Computed values

Crystal & Theory & Remark & Surface reaction energy ΔE, each adsorbate in its own cell [eV] \\
\hline
H-transfer step from adsorbed CH2C(CH)OH to the Ru(10-15) surface, CH2C(CH)OH* → CH2C(CH)O* + H* & rev-vdW-DF2 & not checked against measurements & -0.83 \\
I-transfer step from adsorbed MoOI2 to the Mo(110) surface, MoOI2* → MoOI* + I* & r2SCAN+rVV10//rev-vdW-DF2 & this method puts whole depositions too far uphill & -0.52 \\